First-principles data

compound & symmetry & case & theory & remark & result \\
\hline
Aurivillius-phase Bi$_2$O$_9$SrTa$_2$ & Cmc2$_1$, #36 & C dopant on a Bi site (C$_{\mathrm{Bi}}$), Δμ$_i$ = 0 for all elements, relative to the elemental phases & HSE & not checked against measurements & defect formation energy E^f for a mid-gap Fermi level 0.29 eV; ground-state defect charge for E$_F$ − E$_V$ = E$_g$/2 1 e; E$_{form}$ at the VBM (q = +1) -1.58 eV \\
2H-MoSe$_2$ & P6$_3$/mmc, #194 & Cd dopant on a Mo site (Cd$_{\mathrm{Mo}}$), Δμ$_i$ = 0 for all elements, relative to the elemental phases & r2SCAN+rVV10 with HSE06 band edges & not checked against measurements & defect formation energy E^f for a mid-gap Fermi level 4.52 eV; ground-state defect charge for E$_F$ − E$_V$ = E$_g$/2 -1 e \\
B-Nb$_2$O$_5$ & - & Pb dopant on a Nb site (Pb$_{\mathrm{Nb}}$), Δμ$_i$ = 0 for all elements, relative to the elemental phases & r2SCAN with HSE06 band edges & not checked against measurements & defect formation energy E^f for a mid-gap Fermi level 7.95 eV; ground-state defect charge for E$_F$ − E$_V$ = E$_g$/2 -1 e \\
zinc-blende ZnS & F-43m & interstitial Au, with the pure elements as reservoirs & rev-vdW-DF2 with HSE06 band edges & a lower state may be missing; not checked against measurements & defect formation energy E^f for a mid-gap Fermi level 2.71 eV; ground-state defect charge for E$_F$ − E$_V$ = E$_g$/2 1 e \\
tetragonal gallium aluminum antimonide (GaAlSb$_2$) & P$\bar{4}$m2, #115 & Te dopant on a Sb site (Te$_{\mathrm{Sb}}$), ordered alloy, chemical potentials referenced to the elemental phases & HSE & not checked against measurements & defect formation energy E^f for a mid-gap Fermi level -0.08 eV; ground-state defect charge for E$_F$ − E$_V$ = E$_g$/2 1 e; E$_{form}$ at the VBM (q = +1) -0.63 eV \\
InAl3As4 & P-43m & Ni on In's site, an ordered alloy, with the pure elements as reservoirs & r2SCAN with HSE06 band edges & not checked against measurements & defect formation energy E^f for a mid-gap Fermi level 1.58 eV; ground-state defect charge for E$_F$ − E$_V$ = E$_g$/2 -1 e \\
luzonite-type AlAs$_4$Ga$_3$ & - & Fe dopant on an Al site (Fe$_{\mathrm{Al}}$), ordered alloy, chemical potentials referenced to the elemental phases & rev-vdW-DF2 with HSE06 band edges & not checked against measurements & defect formation energy E^f for a mid-gap Fermi level 2.15 eV; ground-state defect charge for E$_F$ − E$_V$ = E$_g$/2 -1 e \\
rutile GeO$_2$ & P4$_2$/mnm, #136 & K dopant on a Ge site (K$_{\mathrm{Ge}}$), Δμ$_i$ = 0 for all elements, relative to the elemental phases & r2SCAN with HSE06 band edges + a polaron self-interaction correction & not converged with the cell's size; not checked against measurements & defect formation energy E^f for a mid-gap Fermi level 9.78 eV; ground-state defect charge for E$_F$ − E$_V$ = E$_g$/2 -2 e \\
In3AlAs4 & P-43m & interstitial Pd, an ordered alloy, with the pure elements as reservoirs & rev-vdW-DF2 with HSE06 band edges & a lower state may be missing; not checked against measurements & defect formation energy E^f for a mid-gap Fermi level 0.86 eV; ground-state defect charge for E$_F$ − E$_V$ = E$_g$/2 0.00 e \\
zinc-blende CdS & F-43m & interstitial Ar, with the pure elements as reservoirs & r2SCAN with HSE06 band edges & a lower state may be missing; not checked against measurements & defect formation energy E^f for a mid-gap Fermi level 2.87 eV; ground-state defect charge for E$_F$ − E$_V$ = E$_g$/2 0.00 e \\
Ga3AlP4 & P-43m & interstitial Li, an ordered alloy, with the pure elements as reservoirs & r2SCAN with HSE06 band edges & a lower state may be missing; not checked against measurements & defect formation energy E^f for a mid-gap Fermi level -0.29 eV; ground-state defect charge for E$_F$ − E$_V$ = E$_g$/2 1 e \\
inverse spinel O$_4$SnZn$_2$ & P4$_1$22, #91 & Sr dopant on a Zn site (Sr$_{\mathrm{Zn}}$), Wyckoff position 4c, 4-fold coordinated by O, mean distance 1.99 Å, elemental reservoirs & rev-vdW-DF2 with HSE06 band edges & not converged with the cell's size; not checked against measurements & defect formation energy E^f for a mid-gap Fermi level -2.11 eV; ground-state defect charge for E$_F$ − E$_V$ = E$_g$/2 0.00 e \\